First-principles data

[r2SCAN] V4O2NH (space group Pm): largest local moment = 1.73 μB, spontaneous magnetization = 0.11 T, magnitude of the spin polarization at the Fermi level = 64 %, energy of the lowest non-ferromagnetic order relative to the ferromagnetic state = -174 meV per magnetic atom